Calculated properties

a C vacancy near the interface of nitrided SiO2 on the polar faces of 4H-SiC (5.8 Å into the 4H-SiC from interface 2, the C face, (000-1), of 4H-SiC against nitrided SiO2, at a site bonded to 4 Si) was studied in HSE06 (remark: one site in one model; a metastable level; this method missed its lab check; includes rebonding), where its ε_vert(0 → -1) − E_VBM of 4H-SiC equals 3.34 eV, its lattice relaxation energy following the vertical 0 → -1 transition equals 0.51 eV, its ε_vert(-1 → 0) − E_VBM of 4H-SiC equals 2.09 eV, its lattice relaxation energy following the vertical -1 → 0 transition equals 0.73 eV and its ΔQ between the relaxed geometries of charge states 0 and -1 equals 3.1 amu^½ Å.